Calculated properties

tetragonal Fe2CaC2 in I4/mmm, P = 2 GPa; MS2; electronic density of states near the Fermi level (within about 0.2 eV): 0.513 states/eV per atom
tetragonal WGe2 in I4/mmm, under biaxial strain of +1.2% in the (001) plane; LAK; electronic density of states near the Fermi level (within about 0.2 eV): 0.143 states/eV per atom; strain-induced change in total energy: 5.678 meV per atom; average in-plane stress (σ_xx + σ_yy)/2 (tensile > 0): 4.831 GPa
monoclinic Al5Ni2Ru3 in P2/m; DFT (LDA); electronic density of states near the Fermi level (within about 0.2 eV): 0.226 states/eV per atom
tetragonal AgBaSi6 in P4/mmm; DFT (LDA); electronic density of states near the Fermi level (within about 0.2 eV): 0.335 states/eV per atom
IrNi5CuPd in Immm; SOGGA; electronic density of states near the Fermi level (within about 0.2 eV): 1.499 states/eV per atom; spin polarisation of the electronic states near the Fermi level: -36.57 %; maximum spin magnetic moment on a single atom: 0.442 μ_B
Zr4HfSiN2 in P-6m2, +2.4% biaxial strain in the (0001) plane; DFT-r2SCAN; electronic density of states near the Fermi level (within about 0.2 eV): 0.625 states/eV per atom; strain-induced change in total energy: 16.53 meV per atom; average in-plane stress (σ_xx + σ_yy)/2 (tensile > 0): 6.289 GPa
SbGa3P2As2 in Cm; DFT-r2SCAN; electronic density of states near the Fermi level (within about 0.2 eV): 0.046 states/eV per atom
tetragonal Pt2MnSb in I4/mmm, cell parameters taken from MnRh2Sb; optB86b-vdW+SOC; electronic density of states near the Fermi level (within about 0.2 eV): 0.683 states/eV per atom; maximum spin magnetic moment on a single atom: 3.530 μ_B; magnitude of the largest atomic orbital magnetic moment: 0.028 μ_B
trigonal MoHfSnS6 in P3m1, P = 2 GPa; DFT-HSE06; electronic density of states near the Fermi level (within about 0.2 eV): 0.146 states/eV per atom
tetragonal SnInNiPd in P4mm, -3.6% [001] uniaxial strain; HSE12s; electronic density of states near the Fermi level (within about 0.2 eV): 0.261 states/eV per atom; mean carrier speed at the Fermi energy: 9.484 10⁵ m/s
cubic Sn3Y in Pm-3m, cell parameters taken from USn3; PBEsol+U; electronic density of states near the Fermi level (within about 0.2 eV): 0.530 states/eV per atom; mean carrier speed at the Fermi energy: 7.462 10⁵ m/s
rhombohedral Al4CuScGe2 in R-3m, +3.6% shear deformation between [0001] and [11-20]; DFT-PBEsol; electronic density of states near the Fermi level (within about 0.2 eV): 0.203 states/eV per atom; strain-induced change in total energy: 4.199 meV per atom; shear stress σ_s: 2.136 GPa
Ni3AgCu2Al2 in R3m; DFT-r2SCAN; electronic density of states near the Fermi level (within about 0.2 eV): 0.511 states/eV per atom
cubic Mn3Si in Pm-3n; HISS (remark: doubtful); electronic density of states near the Fermi level (within about 0.2 eV): 0.326 states/eV per atom; Voigt–Reuss–Hill shear modulus: 60.13 GPa; Young's modulus E in the Hill approximation: 141.8 GPa; elastic constant C11: 180.5 GPa; elastic constant C12: 20.32 GPa; elastic constant C44: 49.58 GPa
Pd2NiSiGe2 in P-4m2; SCAN; electronic density of states near the Fermi level (within about 0.2 eV): 0.291 states/eV per atom
monoclinic Al5NiRu4 in C2/m, +3% [010] uniaxial strain; DFT-r2SCAN; electronic density of states near the Fermi level (within about 0.2 eV): 0.440 states/eV per atom; strain-induced change in total energy: 11.07 meV per atom; uniaxial stress (tension positive): 9.029 GPa
rhombohedral Zr2TiV2N5 in R3m, -0.75% [0001] uniaxial strain; SG4; electronic density of states near the Fermi level (within about 0.2 eV): 0.504 states/eV per atom; strain-induced change in total energy: 0.566 meV per atom; uniaxial stress (tension positive): -2.263 GPa
MgLa3N in Pmmm; DFT-PBEsol; electronic density of states near the Fermi level (within about 0.2 eV): 1.104 states/eV per atom; Voigt–Reuss–Hill shear modulus: 21.67 GPa; Young's modulus E in the Hill approximation: 55.71 GPa; ν (Hill average): 0.285; longitudinal wave velocity of the polycrystalline aggregate: 3.577 km s⁻¹; aggregate shear-wave velocity V_S: 1.961 km s⁻¹
trigonal PtMo2S6 in P-3m1; r2SCAN+rVV10; electronic density of states near the Fermi level (within about 0.2 eV): 0.255 states/eV per atom
Zr2WRu3Si3 in Amm2; DFT-PBEsol; electronic density of states near the Fermi level (within about 0.2 eV): 0.565 states/eV per atom
tetragonal AlFe2S2 in I4/mmm; MS-PBEl; electronic density of states near the Fermi level (within about 0.2 eV): 0.345 states/eV per atom
K2TiN2 in P-3m1; N12-SX; electronic density of states near the Fermi level (within about 0.2 eV): 0.231 states/eV per atom
rhombohedral Al3RuW2 in R-3m; DFT (LDA); electronic density of states near the Fermi level (within about 0.2 eV): 0.517 states/eV per atom
CsInCuSe2 in Cmme; DFT-HSE06; electronic density of states near the Fermi level (within about 0.2 eV): 0.444 states/eV per atom
rock-salt InSb in Fm-3m; TM; electronic density of states near the Fermi level (within about 0.2 eV): 0.611 states/eV per atom; mean carrier speed at the Fermi energy: 9.893 10⁵ m/s
trigonal Ti2ScN3 in P-3m1, cell parameters taken from ScHf2N3; DFT-HSE06; electronic density of states near the Fermi level (within about 0.2 eV): 0.267 states/eV per atom
tetragonal LiNi3 in I4/mmm; DFT-PBEsol; electronic density of states near the Fermi level (within about 0.2 eV): 1.026 states/eV per atom; spin polarisation of the electronic states near the Fermi level: -51.58 %; maximum spin magnetic moment on a single atom: 0.510 μ_B; magnetocrystalline anisotropy energy (MAE, easy axis positive): 0.000 meV per atom; K_MCA (> 0 for an easy axis): 0.006 MJ/m³; orbital moment m_orb of the most strongly magnetic element: 0.036 μ_B
tetragonal Pd2RhFe in P4/mmm, cell parameters taken from FeRhNi2; DFT-r2SCAN; electronic density of states near the Fermi level (within about 0.2 eV): 0.589 states/eV per atom; mean carrier speed at the Fermi energy: 4.763 10⁵ m/s; spin polarisation of the electronic states near the Fermi level: 1.57 %; Voigt–Reuss–Hill shear modulus: 161.6 GPa; Young's modulus E in the Hill approximation: 433.5 GPa; elastic constant C11: 576.4 GPa
tetragonal CrO in P42/mmc, cell parameters taken from CuO; MS0; electronic density of states near the Fermi level (within about 0.2 eV): 0.215 states/eV per atom; mean carrier speed at the Fermi energy: 5.993 10⁵ m/s; spin polarisation of the electronic states near the Fermi level: -16.37 %; maximum spin magnetic moment on a single atom: 3.015 μ_B
tetragonal Nb2TiSi2 in P4/mbm; DFT-HSE06; electronic density of states near the Fermi level (within about 0.2 eV): 0.183 states/eV per atom
cubic CoAu7 in Fm-3m, cell parameters taken from Ir7Co; BLYP; electronic density of states near the Fermi level (within about 0.2 eV): 0.835 states/eV per atom; spin polarisation of the electronic states near the Fermi level: -64.44 %; maximum spin magnetic moment on a single atom: 1.179 μ_B
CoPdGeSi3 in R3m, on the lattice of CoNiGeSi3; DFT (LDA); electronic density of states near the Fermi level (within about 0.2 eV): 0.156 states/eV per atom